r²SCAN run on amorphous-phase InGaZnO4, O atom (bonded to 2 In, 1 Ga and 1 Zn; 3.81 Å from the defect) at interstitial H (charge +1; as a hydroxyl; nearest metals Zn at 2.2 Å, Zn at 2.4 Å, In at 2.5 Å, Ga at 2.7 Å and Ga at 2.8 Å) (remark: not checked against measurements; a learned potential made the glass; without the cell's charged background, about 0.2 eV higher per unit of positive charge; with the core hole its sign may differ) finished: initial-state ΔBE(O 1s) vs. the O mean in the defect-free film = 1.07 eV, initial-state O 1s core-level shift (CLS) from the same atom's binding energy in the pristine structure = 0.47 eV